Simulation summary

compound, symmetry, case, method, result
Rh4Ge3Si, Pm, "arsenic-on-germanium substitution (As_Ge) (site 3 of 3), 1 in 12", HISS, mean density of states in a window of roughly ±0.4 eV centred on EF 0.299 states/eV per atom
potassium vanadium antimonide, P6/mmm, "arsenic-on-antimony substitution (As_Sb) (3-fold site), 1 in 15", DFT (r2SCAN), mean density of states in a window of roughly ±0.4 eV centred on EF 0.557 states/eV per atom
CrSb3Se4S4, C2/m, -, mBEEF, mean density of states in a window of roughly ±0.4 eV centred on EF 0.291 states/eV per atom; spin polarization ratio near the Fermi energy -5.17 %; maximum local spin moment 2.872 Bohr magnetons
La4Sb3Bi, I4/mmm, "tellurium-on-antimony substitution (Te_Sb) (site 2 of 2), 1 in 12", vdW-DF3-opt1, mean density of states in a window of roughly ±0.4 eV centred on EF 0.202 states/eV per atom
Ir2Pd3, R-3m, "nickel-on-palladium substitution (Ni_Pd) (next to 3 Ir and 9 Pd), 1 in 21", DFT (r2SCAN), mean density of states in a window of roughly ±0.4 eV centred on EF 1.218 states/eV per atom
Ti2W3N5, P-6m2, "neutral N vacancy (site 3 of 3), 40-atom cell", HSEsol+SOC, mean density of states in a window of roughly ±0.4 eV centred on EF 0.219 states/eV per atom
MgRhPdZn, F-43m, "calcium-on-magnesium substitution (Ca_Mg), 1 in 8", DFT-PBEsol, mean density of states in a window of roughly ±0.4 eV centred on EF 0.314 states/eV per atom
Hf3GaN2, P63/mmc, "silicon-on-gallium substitution (Si_Ga), 25% Si", rMGGAC, mean density of states in a window of roughly ±0.4 eV centred on EF 0.296 states/eV per atom
Co6ZrSi4, P-6m2, "neutral silicon monovacancy (V_Si) (9-fold site), 33-atom cell", MVS, mean density of states in a window of roughly ±0.4 eV centred on EF 0.894 states/eV per atom
RhPt2Zn, Cmmm, "nickel-on-rhodium substitution (Ni_Rh), 1 in 8", DFT-PBEsol, mean density of states in a window of roughly ±0.4 eV centred on EF 0.754 states/eV per atom
Ca6TaO8, I4/mmm, "phosphorus-on-oxygen substitution (P_O) (6-fold site), 1 in 16", DFT (r2SCAN), mean density of states in a window of roughly ±0.4 eV centred on EF 0.262 states/eV per atom
ScNi6Ge4, P-6m2, -, DFT (r2SCAN), mean density of states in a window of roughly ±0.4 eV centred on EF 0.488 states/eV per atom